BiNbSe2 in P63/mmc
functional: r²SCAN
volumetric mass density: 7.81 g/cc
E_hull (compound itself excluded from the hull): 17 meV atom⁻¹
cohesive energy E_c: 4.18 eV per atom
N(E_F): 0.26 per eV per atom

NaZn2InTe4 in #121
functional: r2SCAN+rVV10
volumetric mass density: 4.99 g/cc
E_hull (compound itself excluded from the hull): 59 meV atom⁻¹
cohesive energy E_c: 2.72 eV per atom